Simulation summary

With r2SCAN, we obtain for AlGeO3 (P-31m) a density of 4.21 g/cm³, an energy above competing phases of 19 meV/atom and a cohesive energy of 5.66 eV/atom. Calculations on Nb3IrGa2O12 (P2_1/c) with r2SCAN yield an electronic permittivity of 6.94, a lowest optical vibration of -155 cm⁻¹, a highest vibration at Γ, with the longitudinal shift of 830 cm⁻¹, a largest principal refractive index of 2.79 and a largest principal Born charge of Nb of 11.01 e. Calculations on InGeSe (R-3m) with HSE06 yield a least vertical distance from the electrons' band to the next, near its edge, in HSE06, up to 5 eV of 0.87 eV and a limited density-of-states mass of the electrons in HSE06 of 0.08 mₑ. Calculations on ThBa2Te4 (Pbam) with HSE06 yield a calculated least direct gap of 1.96 eV. Calculations on Mo4C3 (C2/m) with LDA yield a density of 9.25 g/cm³, an energy above competing phases of 132 meV/atom and a states at Fermi level of 0.36 per eV per atom. With r2SCAN, we obtain for GaZnDy (Pnma) a density of 8.38 g/cm³, an energy above competing phases of 29 meV/atom and a states at Fermi level of 0.36 per eV per atom. With r2SCAN with independent particles and HSE06's gap, at long wavelengths, we obtain for PbFCl-type CaBrF (P4/nmm) (gap: HSE06, wavelength: 589, thickness: 500) a long-wave refractive index by independent particles of 1.76 and a long-wave birefringence by independent particles of 0.060. Calculations on Li2GeSe3 (Cc) with r2SCAN+rVV10 yield a net moment of 0.00 μB per atom. Calculations on Re3H (R-3c) with r2SCAN, with independent particles yield a film's extinction coefficient k at 365 nm of 3.51 and a film's refractive index n at 365 nm of 4.44. Calculations on CdMg2SeS2 (Cmc2_1) with Boltzmann equation in r2SCAN+rVV10 yield a share of the lattice thermal conductivity that is tunnelling between modes at 300 K by the Boltzmann equation in r2SCAN of 2.21 %, a ratio of the best direction's lattice thermal conductivity to the worst's at 300 K by the Boltzmann equation in r2SCAN of 1.34, a lattice thermal conductivity in r2SCAN with dispersion forces at 300 K in the worst direction of 5.50 W/(m K), a mean width of the phonons, as a share of their frequency, at 300 K by the Boltzmann equation in r2SCAN of 1.21 % and a mean lattice thermal conductivity at 300 K by the Boltzmann equation in r2SCAN of 6.43 W/(m K). Calculations on W2Ta (P-3c1) with r2SCAN, intrinsic part, bands filled at 300 K yield a spin Hall conductivity in r2SCAN of -1111 ħ/e S/cm and a spin Hall conductivity in r2SCAN with the spin along its own flow of 234 ħ/e S/cm. Calculations on rutile TaO2 (P42/mnm) with r2SCAN+rVV10 yield an energy of formation of -2.85 eV per atom. Calculations on OsIr3Al4 (Im-3m) with r2SCAN yield a volume of 13.4 Å³ per atom. With r2SCAN, we obtain for Al3Cu9Ge (P6_3/m) a bulk modulus of 144 GPa. With r2SCAN, we obtain for rock-salt magnesium sulfide(100) surface (Fm-3m) a surface energy of 0.49 J/m². Calculations on AlIrGe (P4mm) with HSE06, intrinsic part, bands filled at 300 K yield a spin Hall conductivity in HSE06 of 579 ħ/e S/cm and a spin Hall conductivity in HSE06 with the spin along its own flow of 197 ħ/e S/cm. Calculations on the (100) surface of Sc4AsS3 (I4/mmm) with r2SCAN yield a work function of 2.95 eV. Calculations on AlGeTe (R-3m) with r2SCAN+rVV10 yield a shear modulus of 21 GPa and a Young's modulus of 52 GPa. Calculations on Y4SbTe3 (Pm-3m) with r2SCAN yield a resistivity at 300 K of 34.9 μΩ cm. Calculations on AlHTe(001) surface (Pbca) with r2SCAN+rVV10 yield an ionization potential of 6.21 eV. Calculations on Al2ZnPd2Ni (Pmc2_1) with r2SCAN, for the best-conducting or the mean polarisation (remark: above a zero of ε1 at 2.43 eV that is too damped to count) yield an energy of the lowest plasmon for the best-conducting or the mean polarisation of 17.34 eV. Calculations on ZnBe4Se5 (I-4m2) with r2SCAN yield a density of 4.52 g/cm³, an energy above competing phases of 17 meV/atom and a cohesive energy of 3.83 eV/atom. With PBEsol, we obtain for BeIrB3(101) surface (Pmn2_1) (remark: may be polar) a surface energy of 2.49 J/m². With ensemble Monte Carlo (on r2SCAN's valleys corrected by HSE06), we obtain for Zn2PI (Pna2_1) (bands: hse06, direction: fastest, kelvin: 300, field: 100, length: 50) a maximum drift velocity of electrons of 0.60 10⁷ cm/s, a field at which electrons reach 90% of their maximum velocity of 27 kV/cm, a fall of the electrons' velocity between the field of its maximum and twice that field of 13 %, a drift velocity of electrons at 100 kV/cm of 0.59 10⁷ cm/s, a mean energy of electrons at 100 kV/cm of 0.256 eV and a mean velocity of electrons over their first 50 nm at 100 kV/cm of 0.89 10⁷ cm/s.